Simulation summary

amorphous SiO2 surface bearing 4.1 OH groups per nm², full inhibitor layer of butylphosphonic acid (bound by BuPO3H2 + OH* → PC4H10O3* + H2O), 1.45 nm² supercell, coverage of 3.4 molecules/nm²
functional: r2SCAN+rVV10
remark: one patch of a glass that a learned potential made; the reference surface relaxed to a lower form; the slab has a lower form
diameter of the widest opening once the most weakly held molecule is removed: 2.9 Å
fraction of the surface covered by the molecules' van der Waals spheres: 0.88
diameter of the widest opening: 2.2 Å
mean height of the molecules' top atoms above the surface: 6.0 Å

Si dangling bond backed by two C and one N near the nitrided SiO2/4H-SiC(11-20) interface, 0.6 Å into the 4H-SiC from interface 2, total charge 0, reaction: Si• + HF → Si-F + H
functional: LC-ωPBE + transition-state theory with a kT/h prefactor
remark: one path at one site in one model; not checked against measurements
log10 of the zero-point-corrected forward rate per second (at 125 °C): 5.1
log10 of the zero-point-corrected forward rate per second (at 400 °C): 8.5
log10 of the zero-point-corrected reverse rate per second (at 125 °C): -10.3
log10 of the zero-point-corrected reverse rate per second (at 400 °C): -0.6

gas-phase dissociation SiMe3I⁺ → SiMe2I⁺ + CH3
functional: ωB97M-V//ωB97X-D3(BJ)
remark: not checked against measurements
dissociation energy at 0 K: 1.71 eV

one Pd atom on free-standing monolayer 1H-MoS2 with one S vacancy in the top face, under 4% biaxial tensile strain, TS for passing through the sheet
functional: r2SCAN+rVV10
height above the sheet's mid-plane: -1.50 Å
Bader charge of Pd: 0.09 e
Hirshfeld moment of Pd: 0.01 μB
net spin moment: 0 μB
shortest Pd-S distance: 2.23 Å
shortest Pd-Mo distance: 2.45 Å

dissociation of adsorbed CH3OH into adsorbed CH2OH and H on CH2CHCH2-precovered Rh(111) (3.0 CH2CHCH2 per nm²), surface cell area 1.01 nm²
functional: rev-vdW-DF2
remark: this method missed its lab check on clean surfaces' barriers; any barrier to entering the layer is left out
energy of the transition state relative to the gas-phase reactant: 0.22 eV

gaseous SiH2(AsH3), name: (arsine)dihydridosilicon
functional: ωB97X-D3(BJ)
Si-H distance (center to ligand): 1.522 Å
Si-As distance: 2.411 Å
As-Si-H angle: 85 degrees
H-Si-H angle: 94 degrees

gas-phase dissociation i-C3F7I → CF3CICF3 + F, parent molecule: heptafluoro-2-iodopropane
functional: r2SCAN-D4//ωB97X-D3(BJ)
remark: not checked against measurements
bond dissociation energy at 0 K: 4.27 eV

amorphous indium gallium oxide with an atomic In:Ga ratio of 1:1, O atom (bonded to 2 In and 2 Ga; 3.58 Å from the defect) at an O vacancy holding two H (charge +2; as one H on metal and a hydroxyl; the missing O was bonded to 1 In and 2 Ga; nearest metals In at 2.0 Å, Ga at 2.2 Å, Ga at 2.2 Å, Ga at 3.2 Å and In at 3.3 Å)
functional: HSE06 on r2SCAN geometries
remark: such values missed their lab check; a learned potential made the glass; the structure isn't a minimum in HSE06
quadrupole coupling C_Q of ¹⁷O: 4.21 MHz

adsorbed Al(C2H5)2F on Al-terminated RuAl(100)
functional: detailed balance with unit sticking on r2SCAN+rVV10//rev-vdW-DF2
remark: the same calculation in rev-vdW-DF2 missed its lab check on binding energies
log10 of the desorption rate constant in s⁻¹ (200 °C): -5.5
log10 of the desorption rate constant in s⁻¹ (300 °C): -1.3
log10 of the desorption rate constant in s⁻¹ (400 °C): 1.7

bare Si(100), with buckled dimers (p(2×2)), surface Si atom (bonded to 3 Si, and to Cl of the adsorbate; 0.3 Å below the adsorbate-free surface's top heavy atom) beside reacted SiCl4 (split into Cl3Si (on Si) and Cl (on Si)), coverage 0.85 per nm²
functional: r2SCAN ΔSCF on r2SCAN+rVV10 geometries
remark: its lab check passed, but had no case like this; other products may be lower
core-level Si 2p3/2 binding energy (from the vacuum level of the adsorbate-free surface, calibrated to one measured line): 105.11 eV
core-level Si 2p3/2 binding-energy shift (relative to the substrate's own line): 0.87 eV
initial-state part of the Si 2p3/2 shift (relative to the substrate's own line): 0.65 eV
final-state (screening) part of the Si 2p3/2 shift (relative to the substrate's own line): 0.22 eV

Ga vacancy with added H near the interface of amorphous HfO2 on amorphous InGa3Zn2O8, within non-crystalline InGa3Zn2O8, 3.0 Å from interface no. 1
functional: DFT-r2SCAN
remark: one site in one model; a metastable level in HSE06; the glass itself may hold the carrier; includes a wider rearrangement of the stack; the same calculation in HSE06 missed its lab check
transition level above valence band of amorphous InGa3Zn2O8 (0/-1): 1.52 eV
transition level above valence band of amorphous InGa3Zn2O8 (-1/-2): 0.50 eV

Ir(111) (clean surface), O atom (bonded to C) of intact adsorbed CoCp(CO)2, areal coverage of 0.98 per square nanometer
functional: RPBE ΔSCF on r2SCAN+rVV10 geometries
remark: its lab check passed, but had no case like this; partly dissociated, with a bond stretched by over 18%; at best metastable, as a reacted form is lower
core-level O 1s binding energy (from the Fermi level, calibrated to one measured line): 531.18 eV

gaseous SiCl2Br, name: bromodichlorosilyl radical
functional: ωB97M-V//ωB97X-D3(BJ)
remark: not checked against measurements
vertical ionization energy: 8.88 eV
vertical electron affinity: 2.05 eV
adiabatic electron affinity: 3.09 eV
anion vertical detachment energy: 3.83 eV

amorphous indium gallium zinc oxide with an atomic ratio of In:Ga:Zn = 10:1:1, O atom (bonded to 3 In; 2.67 Å from the defect) at interstitial H (charge -1; as H on metal; nearest metals In at 1.8 Å, In at 2.0 Å, Ga at 3.2 Å, In at 3.3 Å and Zn at 3.5 Å)
functional: DFT-r2SCAN
remark: not checked against measurements; a learned potential made the glass; usually not the lowest form at this charge; without the cell's charged background, about 0.2 eV higher per unit of positive charge; with the core hole its sign may differ
initial-state O 1s binding-energy shift (relative to its element's mean in the defect-free film): 0.00 eV
initial-state O 1s binding-energy shift (relative to the same atom without the defect): -0.03 eV

a-Si3N4, one H2 molecule, lowest-energy interstitial site of one cell, centre 2.47 Å from the nearest pristine host atom, shortest contact with the host H···Si 2.44 Å
functional: rev-vdW-DF2 on r2SCAN+rVV10 geometries
remark: not checked against measurements; a learned potential made the glass; for the intact gas, which may also react with the glass
solution energy (from the free gas, negative if bound): 0.02 eV

intact In–O bond close to the interface between amorphous SiO2 and the amorphous InGaZnO4 beneath it (model 2), 0.2 Å into the amorphous SiO2 from interface 2, total charge 0, reaction: In-O + H2O → In-OH + H-O
functional: r2SCAN+rVV10
remark: one path at one site in one model; the bonds that change differ from those named; the reactants have a lower arrangement; not checked against measurements
forward barrier: 0.72 eV
reaction energy (final less initial state): 0.16 eV

Si0.5Ge0.5(100)-(2×1), with one H on each dimer atom, etch step F2(g) → F (on a further Si) + F (on the site's own Si and its neighbour Ge), with the surface's Si-Ge (the named bond) parted (the first reaction of F2 near the Si-Ge dimer bond of (*Ge)(*GeH)(*Si)SiH), initial bond lengths at one Si site: Si–H 1.49 Å, Si–Si 2.36 Å, Si–Ge 2.40 and 2.45 Å, cell area 1.22 nm²
functional: r2SCAN+rVV10
remark: one random arrangement of the alloy
zero-point correction to the reaction energy (from the separated reactants to the product): 0.06 eV

amorphous InGaZnO4 of low density (4.75 g/cm³), O atom (neighbours Zn at 1.94 Å (which has 4 O), In at 2.04 Å (5 O), In at 2.20 Å (3 O); 3.68 Å from the defect) at an O vacancy holding one H (charge -1; as H on metal; the missing O was bonded to 2 In and 1 Ga; nearest metals Ga at 1.7 Å, In at 1.9 Å, Ga at 3.3 Å, Zn at 3.6 Å and In at 3.7 Å)
functional: LAK ΔSCF on r2SCAN geometries
remark: not checked against measurements; a learned potential made the glass; it may ionize in a larger cell; metals trap two of the electrons, and in HSE06 such forms are almost never as stable as charge +1; without the cell's charged background, about 0.2 eV higher per unit of positive charge
core-level O 1s binding-energy shift (relative to its element's mean in the defect-free film): -1.37 eV

appearance of Cl⁺ from gaseous TaCl2 under electron impact (co-products: TaCl + 2 e⁻)
functional: r2SCAN-D4//ωB97X-D3(BJ)
remark: not checked against measurements; includes a large, rough spin-orbit shift; a ground state's spin is unsure
thermochemical threshold energy at 0 K: 18.48 eV

hydrogenated amorphous silicon, with 10% H (modelled as H12Si108), reaction Si-H + H2O → Si-OH + H2 of one molecule with one Si-H bond, at one 1.5 Å bond picked as typical, with the attacked Si bonded to 2 H and 2 Si, and the leaving H to 1 Si
functional: PBE0-D3(BJ) on r2SCAN+rVV10 geometries
remark: barely checked against measurements; a learned potential made the glass; probably about 0.2 eV too low, to judge by coupled cluster on molecules
activation barrier (from the molecule's lowest state beside the bond): 1.39 eV

ruthenium (space group P6_3/mmc, no. 194), free-standing 0.44 nm diameter [2-1-10] nanowire, periodic cell containing 3 atoms
functional: RPBE on rescaled r2SCAN geometries
remark: this method missed its lab check on elements' work functions
work function: 4.15 eV

reaction iPr-dad* → CH3CH(CH2)NCHCHNCH(CH3)CH3* + H* on Ni-terminated δ-Ni2Si(100) (axes b < a < c), iPr-dad: 1,4-diisopropyl-1,4-diazabutadiene
functional: rev-vdW-DF2
remark: this method missed its lab check
activation barrier from the adsorbed reactant: 1.18 eV
energy of the transition state relative to the gas-phase reactant: -1.50 eV

a shorted capacitor of polar (Pca21) Hf0.5Zr0.5O2 (001) between Hf-ended HfN(111) electrodes, 8 cation planes thick, ordered alloy, rock-salt HfN strained to fit the film, abrupt single-domain model, polarization counted from cubic fluorite, planes counted from the interface that the polarization points away from
functional: r2SCAN+rVV10
remark: not checked against measurements; the electrode is strained by up to 5.3%; the film became distorted at an interface
out-of-plane polar cation-anion offset in cation plane 2: 0.25 Å
out-of-plane polar cation-anion offset in cation plane 3: 0.26 Å
out-of-plane polar cation-anion offset in cation plane 4: 0.26 Å
out-of-plane polar cation-anion offset in cation plane 5: 0.26 Å
out-of-plane polar cation-anion offset in cation plane 6: 0.26 Å
out-of-plane polar cation-anion offset in cation plane 7: 0.18 Å

reaction Ta(NH2)5(g) + e⁻ → Ta(NH2)4(g) + NH2⁻(g)
functional: ωB97M-V//ωB97X-D3(BJ)
remark: not checked against measurements
thermochemical threshold energy at 0 K: 2.87 eV